Crystal & Space group & Functional & min. optical phonon freq. [cm^-1] \\
\hline
triclinic FeLaCaSbO$_6$ & P1 & r2SCAN+U & 85 \\